α-quartz SiO$_2$(10$\bar{1}$0) surface with vicinal silanols at 7.6 per square nanometre, C atom (in C3H9Si; bonded to 3 H and Si; one of 3 alike) of the adsorbed product of the step O-H* + SiMe3(NMe2) → O-SiMe3* + HNMe2, adsorbed at an areal density of 0.76/nm²
functional: HSE06 ΔSCF on r2SCAN+rVV10 geometries
remark: not checked against measurements; the product may have lower forms
core-level C 1s binding-energy shift (relative to C bonded to 3 H and Si in gaseous SiMe3(NMe2)): -0.16 eV

CH$_3$/RhSi(011) (MnP-type, b < a < c setting, Si-terminated) with 12.6 Si/nm² preadsorbed, 1.58 nm² surface supercell
functional: RPBE//rev-vdW-DF2
remark: the same calculation in rev-vdW-DF2 missed its lab check on clean surfaces; the search may have missed a lower arrangement of the layer
adsorption energy (negative if bound): -2.30 eV
change in adsorption energy from the clean surface (positive if weaker): -0.05 eV

unpassivated germanium (100) in the p(2×2) tilted-dimer structure, C atom (in C4H10Al; bonded to 2 H, C and Al; one of 2 alike) of reacted AlEt3 (split into C4H10Al (on Ge) and C2H5 (on Ge)), adsorbed at an areal density of 0.78/nm²
functional: r2SCAN on r2SCAN+rVV10 geometries
remark: other products may be lower
Bader charge of C (ground state): -0.65 e
Bader charge of C (with the core hole, counting its charge): -1.35 e
adsorbate's gain of Bader electrons with the core hole (which overstates the charge transfer): 0.22

hexagonal WC (tungsten monocarbide) (space group P$\bar{6}$m2), WC prototype, tensile loading in the [0001] direction at a fixed negative pressure of magnitude 2 GPa, other stresses relaxed, stress and strain referenced to the hydrostatic state
functional: DFT-PBEsol
remark: past the first instability in r2SCAN
true tensile stress (at 12.5% tensile strain): 80.5 GPa
true tensile stress (at 15% tensile strain): 90.1 GPa
true tensile stress (at 17.5% tensile strain): 97.6 GPa
true tensile stress (at 20% tensile strain): 102.6 GPa
true tensile stress (at 22.5% tensile strain): 105.4 GPa
true tensile stress (at 25% tensile strain): 106.9 GPa